Simulation summary

Measurements on Ag (Fm-3m) find a mean surface energy of 1.14 J/m². Calculations on the 3C-Ag (311) surface (12.2 Å film) with mBEEF (remark: doubtful: it includes the strain energy of another functional's geometry) yield a surface energy of 0.77 J/m².

Calculations on the Ga2PdRu (110) surface (space group Fm-3m, #225) (8.5 Å film) with r²SCAN yield a surface energy of 1.26 J/m².

Calculations on the Cd4MgSe5 (100) surface (space group I-4, #82) (9.6 Å film) with HSE06 yield a surface energy of 0.64 J/m².

Calculations on the TcRb2Br2I4 (001) surface (space group C2/m, #12) (18.9 Å film) with CHGNet 0.3.0 (machine-learned potential) (remark: doubtful: a label or description may not fit the structure that was computed) yield a surface energy of 0.02 J/m².

Calculations on the InAu2Mg3 (110) surface (space group Pmc2_1, #26) (7.9 Å film) with PBEsol yield a surface energy of 1.06 J/m².

Calculations on the Pt2RhMg3 (10-10) surface (space group P-3m1, #164) (11.4 Å film) with optPBE-vdW (remark: doubtful: it includes the strain energy of another functional's geometry) yield a surface energy of 1.77 J/m².

Calculations on the L21 AlCo2Nb (110) surface (8.3 Å film) with PBEsol yield a surface energy of 2.33 J/m².

Calculations on the BeLiAs (11-20) surface (space group P6_3mc, #186) (5.8 Å film) with r²SCAN yield a surface energy of 0.87 J/m².

With r²SCAN, we obtain for the FeTaTi2 (110) surface (space group P4/mmm, #123) (10.5 Å film) a surface energy of 2.36 J/m².

With rev-vdW-DF2, we obtain for the Mo3CsTe3 (0001) surface (space group P6_3/m, #176) (11.4 Å film) (remark: doubtful: it includes the strain energy of another functional's geometry) a surface energy of 0.77 J/m².

Calculations on the (11-20) surface of V3PO7 (space group R3m) (12.0 Å film) with PBEsol yield a surface energy of 1.37 J/m².

With PBEsol, we obtain for the (10-11) surface of Rh2ZnSn4 (space group R-3m) (3.7 Å film) a surface energy of 0.91 J/m².

Calculations on the W5As4 (110) surface (space group I4/m, #87) (13.6 Å film) with optPBE-vdW (remark: doubtful: it includes the strain energy of another functional's geometry) yield a surface energy of 1.08 J/m².

Calculations on the W3Ta4Ti4 (100) surface (space group C2/m, #12) (14.4 Å film) with PBEsol yield a surface energy of 2.23 J/m².

Calculations on the Pd2MgAs (001) surface (space group Cmcm, #63) (10.8 Å film) with CHGNet 0.3.0 (machine-learned potential) yield a surface energy of 0.62 J/m².

Calculations on the SnRh3 (10-10) surface (space group P6_3/mmc, #194) (4.8 Å film) with r²SCAN+SOC yield a surface energy of 1.51 J/m².

Calculations on the thortveitite-type Sc2Ge2O7 (110) surface (15.4 Å film) with HSEsol (remark: doubtful: it includes the strain energy of another functional's geometry) yield a surface energy of 1.04 J/m².

With r²SCAN, we obtain for the Pt2Co (110) surface (space group I4_1/amd, #141) (4.0 Å film) a surface energy of 2.12 J/m².

With PBEsol, we obtain for the Pd2YSi (11-20) surface (space group P6_3/mmc, #194) (10.6 Å film) a surface energy of 1.55 J/m².

With LDA, we obtain for the ZnHgS2 (010) surface (space group Pna2_1, #33) (7.9 Å film) (remark: doubtful: it includes the strain energy of another functional's geometry) a surface energy of 0.50 J/m².

With PBEsol+SOC, we obtain for the Os2GdSi2 (100) surface (space group I4/mmm, #139) (4.1 Å film) a surface energy of 2.42 J/m².

With r²SCAN+D3(BJ)-ATM+SOC, we obtain for the BiCa4Te2Br (100) surface (space group I4/mmm, #139) (12.5 Å film) (remark: doubtful: it includes the strain energy of another functional's geometry) a surface energy of 0.46 J/m².

With LDA, we obtain for the Sn4Rh (110) surface (space group Ccce, #68) (11.1 Å film) (remark: doubtful: it includes the strain energy of another functional's geometry) a surface energy of 0.87 J/m².

With HSE06, we obtain for the (11-20) surface of In2O3 (space group R-3) (8.3 Å film) a surface energy of 1.19 J/m².